First-principles data

With r2SCAN, we obtain for a neutral W monovacancy (V(W)) in WLuO4Cl (P-1, triclinic) (pure-element reservoirs, 28-atom supercell) (remark: doubtful: it includes the strain energy of another functional's geometry) a ΔE_f of 13.29 eV.
Calculations on a neutral Hf antisite on the Ga site (Hf(Ga)) in Al3GaHf2 (R-3m, rhombohedral) (pure-element reservoirs, 24-atom supercell) with HSE06 (remark: doubtful: it includes the strain energy of another functional's geometry) yield a ΔE_f of 2.01 eV.
Calculations on a neutral Ge interstitial in Ba3Ge2Si2 (Immm) (35-atom cell, from the pure elements) with r2SCAN+SOC (remark: doubtful: it includes the strain energy of another functional's geometry) yield a ΔE_f of 0.82 eV.
With PBEsol, we obtain for a neutral Sb monovacancy (V(Sb)) (next to 4 In) in GaIn5Sb6 (P2, monoclinic) (pure-element reservoirs, 24-atom supercell) a ΔE_f of 2.17 eV.
With HSE06, we obtain for a neutral La monovacancy (V(La)) in SnLaMg (P31m, trigonal) (pure-element reservoirs, 27-atom supercell) (remark: doubtful: it includes the strain energy of another functional's geometry) a ΔE_f of 2.28 eV.
Calculations on a neutral S-on-Se antisite (site 1 of 7) in In4Ga4SSe7 (P1) (32-atom cell, from the pure elements) with rVV10 (remark: doubtful: it relaxed to a cell whose proportions differ from the given one's by over 8%) yield a ΔE_f of -0.23 eV.
Calculations on a neutral Sc interstitial in Sc5Sb4Bi (Immm) (30-atom cell, from the pure elements) with r2SCAN yield a ΔE_f of 2.70 eV.
Calculations on a neutral Zn monovacancy (V(Zn)) in ZnAg2La5 (I4/mcm, tetragonal) (pure-element reservoirs, 32-atom supercell) with PBEsol yield a ΔE_f of 1.05 eV.
With PBEsol, we obtain for a neutral In monovacancy (V(In)) (site 2 of 3) in GaIn2N3 (P-4m2, tetragonal) (pure-element reservoirs, 48-atom supercell) a ΔE_f of 6.26 eV.
Calculations on the neutral La self-interstitial (La(i)) in La6CN2O3 (C2/m, monoclinic) (pure-element reservoirs, 36-atom supercell) with WC (remark: doubtful: it includes the strain energy of another functional's geometry) yield a ΔE_f of 5.35 eV.
With TM, we obtain for the neutral Mo self-interstitial (Mo(i)) in MoAcGeO6 (P312, trigonal) (pure-element reservoirs, 27-atom supercell) (remark: doubtful: it includes the strain energy of another functional's geometry) a ΔE_f of 3.16 eV.
With SevenNet-l3i5 (machine-learned potential), we obtain for a neutral Fe monovacancy (V(Fe)) (site 1 of 3) in Ni3Pt2Fe3 (Pmmm, orthorhombic) (pure-element reservoirs, 32-atom supercell) a ΔE_f of 0.59 eV.
With PBEsol, we obtain for a neutral Pt-on-Bi antisite in Pt5SiBi (P4/mmm) (28-atom cell, from the pure elements) a ΔE_f of 0.15 eV.
Calculations on a neutral B antisite on the As site (B(As)) (site 3 of 3) in B5PAs3Sb (R3m, rhombohedral) (pure-element reservoirs, 40-atom supercell) with PBEsol (remark: doubtful) yield a ΔE_f of 2.20 eV.
With MACE-MPA-0 (machine-learned potential), we obtain for a neutral Pt vacancy in Pt2NiGa (P4/mmm) (32-atom cell, from the pure elements) a ΔE_f of 1.43 eV.
Calculations on a neutral Ti-on-Zr antisite (4-fold site) in Zr2TiN2 (C2/m) (30-atom cell, from the pure elements) with HSE06 (remark: doubtful: it includes the strain energy of another functional's geometry) yield a ΔE_f of 0.38 eV.